clean copper (111) versus OH-terminated amorphous HfO₂ (6.7 OH/nm²), initial uptake of isopropoxodimethylaluminium with no inhibitor, gas-phase precursor at a pressure of 10 Pa by transition-state theory on optB88-vdW//r²SCAN+rVV10 (no better than guessing on published processes) (remark: r2SCAN+rVV10 missed its lab check on sticking probabilities; first steps on ideal surfaces, not a film's selectivity; one patch of a glass that a learned potential made; this approach missed its lab check on selectivity; uptake on Cu(111) may be too high; uptake on HfO2 may be too high) => log10 of the uptake rate on Cu(111) over that on HfO2 (150 °C) -0.1, log10 of the uptake rate on Cu(111) over that on HfO2 (250 °C) -0.6